| Compound | Symmetry | Case | Method | Remark | Result |
|---|---|---|---|---|---|
| Sc2NiP | Amm2, orthorhombic | (001) surface plane | the study of adsorption in HSE06 (starting from r2SCAN's structures) | - | H adsorption energy (HSE06) -0.881 eV; ΔE_ads(CO) at the HSE06 level -1.77 eV; HSE06 adsorption energy of H relative to that of CO 0.89 eV |
| MgO | Fm-3m | O vacancy | r2SCAN, against HSE06's band edges | - | donor level below the CBM 2.63 eV; min(ET − EV, EC − ET) for the deepest defect level 2.63 eV |
| Bi3In4S10 | P-1 | - | r2SCAN+rVV10 | - | average volume per atom 23 Å³/atom |
| TlAg7Zn16B8O32 | I-42m, tetragonal | - | r2SCANh | - | computed bandgap 1.8 eV |
| ScAl7C32N16H32Br24 | C2, monoclinic | - | r2SCAN+D4 | - | E_f -0.4 eV/atom |
| Zr6Ru7Al16 | Fm-3m, cubic | (211) surface plane | DFT-r2SCAN | - | surface energy γ 2.1 J m-2 |
| ZnSnAsP | I212121, orthorhombic | interstitial N atom | a hydrogen-like model (on r2SCAN's band mass) | a hydrogen-like estimate | acceptor level position above Ev 0.02 eV; min(ET − EV, EC − ET) for the deepest defect level 0.02 eV |
| MoCrB2 | I41md, tetragonal | - | DFT-r2SCAN | - | largest site-resolved magnetic moment 1.08 Bohr magnetons; spontaneous magnetization 0.00 T; spin polarization ratio at the Fermi energy (absolute value) 0.00 %; energy advantage of parallel spin alignment over the best alternative arrangement -30 meV per magnetic atom |
| TaNb2Au | Ama2, orthorhombic | - | DFT-r2SCAN | - | E_f -0.1 eV/atom |
| KCuPdSe5 | P21/m, monoclinic | - | r2SCAN+rVV10 | - | average volume per atom 24 Å³/atom |
| Zr5Sn3O | P63/mcm, hexagonal | - | r2SCAN+rVV10 | - | E_f -1.2 eV/atom |
| NaSrP | P-62m, hexagonal | - | the study of doping limits (r2SCAN, against HSE06's band edges) | - | upper limit of the Fermi level under n-type doping, measured down from the CBM -0.07 eV; p-type Fermi level limit above Ev -0.21 eV; lower of the n-type and p-type doping limits -0.21 eV |
| ordered CuIn0.875Ga0.125SeS | C2, monoclinic | - | r2SCANh | - | net spin moment 0.0 μB/atom |
| CeCoAl | C2/m, monoclinic | (001) surface plane, NSP calculation | DFT-r2SCAN | - | E_vac − EF 2.5 eV |
| Sr2Ti6O13 | C2/m, monoclinic | (201) surface plane | DFT-r2SCAN | may be polar | surface energy γ 1.0 J m-2 |
| Ni5B2 | C2/c, monoclinic | (310) surface plane, NSP calculation | DFT-r2SCAN | - | surface energy γ 2.5 J m-2 |